Calculated properties

Formula & Case & Functional & Result \\
\hline
Al(Me-amd)(C2H5) adsorbed on Al-terminated θ-CuAl2(001) & Me-amd: N,N'-dimethylacetamidinate & rev-vdW-DF2 & largest C-N bond length inside the adsorbate 1.54 Å \\
Co(CH3CH(CH3)NCHCNCH(CH3)CH3) adsorbate on CoSi(100) with mixed Co/Si termination & - & rev-vdW-DF2 & largest C-N bond length inside the adsorbate 1.50 Å; d_Co–C of the adsorbed species 1.99 Å \\